formula	symmetry	case	functional	remark	result	experimental value
Hf3S4Se2	Cm	biaxially strained by -0.5% in the (010) plane	PBE+D3(BJ)	-	mean atomic volume 22 Å³/atom	-
HfVTi2O8 (hafnium vanadium titanium oxide)	Cmmm	-	SevenNet-l3i5 (machine-learned potential)	without LO-TO splitting	ω_max(Γ) 767 1/cm	-
FeSi-type OsSi	-	(111) in-plane biaxial strain of +2%, no out-of-plane cell relaxation	B3LYP	-	calculated E_g (direct) 1.590 eV	unstrained OsSi (cubic FeSi type, P213): band gap = 0.34 eV (300 K)
Ba2SrTi3O9 (barium strontium titanium oxide)	Amm2	biaxially strained by -2.4% in the (001) plane	MACE-MPA-0+D3(BJ) (machine-learned potential)	-	E_strained − E_unstrained 17.13 meV atom⁻¹; average in-plane stress (tensile positive) -9.370 GPa	-